Within r2SCAN+rVV10, K2GeF6 (P-3m1) is found to have a bulk modulus K of 39 GPa. Within r²SCAN, fluorite-type niobium dihydride (Fm-3m, cubic) is found to have a bulk modulus K of 187 GPa.